Simulation summary

LuNbO₄ in No. 115
functional: HSE06
calculated smallest direct gap: 3.409 eV